Computed values

## monoclinic HfO2 (P2_1/c), F-Lu pair (F_O–Lu_Hf), charge +1, spin 1/2, on the O site with 3 Hf at a mean 2.08 Å, about C1 symmetry, nucleus: Lu with 6 O at 2.14 to 2.38 Å and 1 F at 2.22 Å, part of the defect, 2.38 Å from the atom with the most spin
r2SCAN on HSE06 geometries results
N↑ − N↓ in the atom's Voronoi cell: 0.010 electrons